Computed values

| crystal | space group | system | theory | remark | top optical phonon [cm⁻¹] |
|---|---|---|---|---|---|
| Ba3O4Pt | I4/mmm | -1% (001) biaxial strain | BEEF-vdW | without LO-TO splitting | 607 |
| S2Te2TiW | P-6m2 | ε_[11-20] = +1%, uniaxial | r²SCAN+rVV10 | without LO-TO splitting | 368 |
| MgSnHg2S4 | Cm | - | DFT (r2SCAN) | without LO-TO splitting | 319 |
| Cu2Nb3 | I4/mmm | - | DFT (r2SCAN) | without LO-TO splitting | 251 |
| AsCl4Sb3Te4 | Cm | - | rVV10 | without LO-TO splitting | 197 |
| AsRhSe | P213 | - | DFT (r2SCAN) | without LO-TO splitting | 274 |
| ilmenite-type MnO3Zn | - | - | DFT-PBEsol | without LO-TO splitting | 669 |
| MgSe7Y4 | Cm | - | DFT (r2SCAN) | without LO-TO splitting | 244 |